alpha-aluminium oxide, zirconium-on-aluminum substitution (Zr_Al), charge -1, spin 1, about C3 symmetry, nucleus: Al with 6 O at 1.84 to 1.97 Å, 4.76 Å from the atom with the most spin, mean of 3 alike by PBEsol on HSE06 geometries (remark: the sign means little, as η is near 1) => quadrupole coupling constant C_Q(²⁷Al) 2.01 MHz
w-aluminium nitride, oxygen-on-nitrogen substitution neighboring a nitrogen-site vacancy (O_N–V_N), charge +1, spin 1/2, about Cs symmetry, nucleus: Al with 3 N at 1.85 to 1.86 Å and 1 O at 1.90 Å, 3.19 Å from the atom with the most spin by HSE06 hybrid DFT => quadrupole coupling constant C_Q(²⁷Al) 14.2 MHz, electric field gradient asymmetry parameter 0.08, local spin population from Voronoi analysis 0.006 electrons, s-orbital spin population in the atom's PAW sphere 0.001 electrons, PAW-sphere p spin population of the atom 0.003 electrons, integrated d spin density inside the atomic PAW sphere 0.001 electrons